BaLiAs in P6_3/mmc, #194
functional: PET-OMat-S (machine-learned potential)
volume per atom: 27.7 A^3/atom

TaTiGe in P4/nmm, #129
functional: PBEsol
bulk modulus B: 180 GPa

Ta2YLaO8 in P2, #3, under biaxial strain of +1.2% in the (001) plane
functional: r²SCAN
calculated bandgap energy: 4.49 eV

Zn3MgGe2O8 in R-3m, #166
functional: SevenNet-l3i5 (machine-learned potential)
polycrystalline transverse sound velocity: 3.515 km/s
Debye temperature (elastic): 531.6 K

YSc2In3S6 in C2/m
functional: PBEsol
harmonic mean of the directional hole effective masses: 0.259 m_0
G_VRH: 29.60 GPa
Young's modulus (Voigt–Reuss–Hill average): 74.61 GPa
Poisson's ratio (Hill): 0.260
v_L (polycrystal): 4.559 km/s

CdMg7O8 in Pmmm, #47
functional: PBEsol
calculated bandgap energy: 2.91 eV

B20 AlPd
functional: EAM (force field)
remark: without LO-TO splitting
maximum zone-center phonon frequency (no LO-TO splitting): 293 cm^-1

GaCs2AgF6 in P-3m1, #164
functional: PET-MAD-S 1.6 (machine-learned potential)
wavenumber of the lowest-lying optical phonon at the Brillouin zone centre (negative if imaginary): 48.37 cm^-1

LuRbTe2 in R-3m, #166
functional: PBEsol
effective mass of electrons: 0.42 m_0

Cu2Ga2SeTe3 in C2
functional: PBEsol
remark: doubtful: the gap is so narrow that the bands may be inverted
effective mass of electrons: 0.03 m_0

RuPdCaGe2 in I-4m2, #119
functional: r2SCAN+rVV10
formation energy from the elements: -0.67 eV/atom

InCuSe2 in P3m1, #156
functional: LDA
formation energy from the elements: -0.34 eV/atom
experimental value: InCuSe2 (I-42d): formation enthalpy = -200 kJ/mol